r²SCAN+rVV10 predicts that wurtzite GaN co-doped with Zn (25% of cation sites) and Zr (25% of cation sites) (0 GPa, Ga24Zn12Zr12N48 quasirandom supercell, single configuration, one polar domain) (remark: not checked against measurements) has a C11 of 264 GPa, a C12 of 137 GPa, a C13 of 121 GPa, a C33 of 203 GPa and a C44 of 70 GPa.
r2SCAN meta-GGA gives wurtzite GaN co-doped with Zn (16.7% of cation sites) and Ta (8.33% of cation sites) (0 GPa, Ga36Zn8Ta4N48 quasirandom supercell, single configuration, one polar domain) (remark: not checked against measurements) a C11 of 317 GPa, a C12 of 129 GPa, a C13 of 101 GPa, a C33 of 338 GPa and a C44 of 83 GPa.
r2SCAN meta-GGA gives polar orthorhombic Hf0.25Zr0.75O2 (S.G. 29, Pca21), 6.25% O site vacancies, uncompensated (fully relaxed, one Zr24Hf8O60 special quasirandom structure (SQS), single-domain, x_1 along the long axis and x_3 along P, with P referenced to fluorite) (remark: not checked against measurements) a C11 of 350 GPa, a C22 of 361 GPa, a C33 of 330 GPa, a C23 of 117 GPa, a C13 of 104 GPa and a C12 of 141 GPa.
DFT-LDA gives wurtzite AlN containing 4.17 at.% lanthanum relative to total cations (0 GPa, Al46La2N48 quasirandom supercell, single configuration, one polar domain) (remark: not checked against measurements) a C11 of 359 GPa, a C12 of 141 GPa, a C13 of 113 GPa, a C33 of 346 GPa and a C44 of 102 GPa.
HSE06 hybrid DFT predicts that polar o-Hf0.5Zr0.5O2 co-doped on the cation sublattice with In (3.12%) and Ta (3.12%) (fully relaxed, one Hf15Zr15InTaO64 special quasirandom structure (SQS), single-domain, x_1 along the long axis and x_3 along P, with P referenced to fluorite) (remark: not checked against measurements) has a C11 of 350 GPa, a C22 of 409 GPa, a C33 of 400 GPa, a C23 of 131 GPa, a C13 of 98 GPa and a C12 of 135 GPa.
DFT-LDA gives wurtzite Al0.75Sc0.25N with Ca on 4.17% of the cation sites and Hf on 4.17% of the cation sites (stress-free, one quasi-random Al32Sc12Hf2Ca2N48 cell, single domain) (remark: not checked against measurements) a C11 of 297 GPa, a C12 of 155 GPa, a C13 of 137 GPa, a C33 of 209 GPa and a C44 of 95 GPa.
r²SCAN+rVV10 predicts that polar orthorhombic (Pca21) ZrO2 with Sc on 3.12% of the cation sites and V on 3.12% of the cation sites (stress-free, one quasi-random Zr30ScVO64 cell, single domain, axis 1 the long one and 3 along the polarization as counted from fluorite) (remark: not checked against measurements) has a C11 of 329 GPa, a C22 of 372 GPa, a C33 of 369 GPa, a C23 of 122 GPa, a C13 of 97 GPa and a C12 of 125 GPa.
r2SCAN meta-GGA predicts that polar orthorhombic (Pca21) ZrO2 with La on 6.25% of the cation sites and Ta on 6.25% of the cation sites ((001) film at 0% biaxial strain, one quasi-random Zr28La2Ta2O64 cell, single domain, axis 1 the long one and 3 along the polarization as counted from fluorite) (remark: not checked against measurements) has a C11 of 314 GPa, a C22 of 372 GPa, a C33 of 361 GPa, a C23 of 127 GPa, a C13 of 96 GPa and a C12 of 125 GPa.
r2SCAN meta-GGA predicts that w-AlN with Ca at 12.5% of the metal sites and charge-balancing vacancies at 4.17% of the N sites (0 GPa, Al42Ca6N46 quasirandom supercell, single configuration, one polar domain) (remark: not checked against measurements) has a C11 of 295 GPa, a C12 of 118 GPa, a C13 of 100 GPa, a C33 of 280 GPa and a C44 of 98 GPa.
HSE06 hybrid DFT gives Y-substituted polar orthorhombic HfO2 with Y on 12.5% of cation sites and 3.12% of the O sites vacant to compensate it (fully relaxed, one Hf28Y4O62 special quasirandom structure (SQS), single-domain, x_1 along the long axis and x_3 along P, with P referenced to fluorite) (remark: not checked against measurements) a C11 of 328 GPa, a C22 of 390 GPa, a C33 of 393 GPa, a C23 of 130 GPa, a C13 of 102 GPa and a C12 of 136 GPa.
r2SCAN meta-GGA predicts that wurtzite GaN containing 16.7 at.% indium relative to total cations ((0001) film, -1% epitaxial strain, one Ga40In8N48 SQS supercell, single-domain state) (remark: not checked against measurements) has a C11 of 344 GPa, a C12 of 142 GPa, a C13 of 101 GPa, a C33 of 378 GPa and a C44 of 85 GPa.
r²SCAN+rVV10 gives wurtzite GaN with Gd on 8.33% of the cation sites ((0001) film at +2% biaxial strain, one quasi-random Ga44Gd4N48 cell, single domain) (remark: not checked against measurements) a C11 of 291 GPa, a C12 of 110 GPa, a C13 of 98 GPa, a C33 of 307 GPa and a C44 of 90 GPa.
HSE06 hybrid DFT gives wurtzite-structure Al0.67Sc0.33N with 6.25% cation-site occupancy by titanium and 2.08% charge-compensating metal-site vacancies (0 GPa, Al28Sc16Ti3N48 quasirandom supercell, single configuration, one polar domain) (remark: not checked against measurements) a C11 of 302 GPa, a C12 of 158 GPa, a C13 of 133 GPa, a C33 of 164 GPa and a C44 of 115 GPa.
DFT (PBEsol) predicts that wurtzite AlN with Ga on 16.7% of the cation sites and La on 16.7% of the cation sites (stress-free, one quasi-random Al32Ga8La8N48 cell, single domain) (remark: not checked against measurements) has a C11 of 260 GPa, a C12 of 121 GPa, a C13 of 99 GPa, a C33 of 286 GPa and a C44 of 71 GPa.
r2SCAN meta-GGA gives wurtzite ZnO containing 41.7 at.% beryllium relative to total cations (0 GPa, Zn28Be20O48 quasirandom supercell, single configuration, one polar domain) (remark: not checked against measurements) a C11 of 262 GPa, a C12 of 127 GPa, a C13 of 115 GPa, a C33 of 273 GPa and a C44 of 62 GPa.
DFT (PBEsol) gives Pb-substituted polar orthorhombic HfO2 with Pb on 9.38% of cation sites and 4.69% of the O sites vacant to compensate it (fully relaxed, one Hf29Pb3O61 special quasirandom structure (SQS), single-domain, x_1 along the long axis and x_3 along P, with P referenced to fluorite) (remark: not checked against measurements) a C11 of 294 GPa, a C22 of 290 GPa, a C33 of 308 GPa, a C23 of 91 GPa, a C13 of 82 GPa and a C12 of 99 GPa.